Computed values

Formula; Symmetry; System; Theory; Remark; Isotropic part of the ²⁹Si hyperfine tensor [MHz]; Anisotropic ²⁹Si hyperfine constant b (A∥ = a + 2b) [MHz]
diamond cubic Si; Fd-3m; In on Si's site next to Sn on Si's site, charge 0, spin 1/2, about C3v symmetry, nucleus: Si with 4 Si at 2.34 to 2.36 Å, 7.87 Å from the atom with the most spin, mean of 3 alike; DD-PBE0 on HSE06 geometries; the isotropic part lacks core polarization; -4.75; -1.86